Simulation summary

Within r2SCAN, the (150) surface of SrAuAl4 in Cmcm (remark: perhaps lowered by a distortion) is found to have a surface energy γ of 0.87 J m⁻².